DFT results

Crystal  Symmetry  Functional  Remark  Energy of mixing from LiCl and NaCl in the Fm-3m structure [meV/atom]
ordered Na<sub>0.75</sub>Li<sub>0.25</sub>Cl  Pm-3m, no. 221  HSE06  doubtful: it includes the strain energy of another functional's geometry  24.06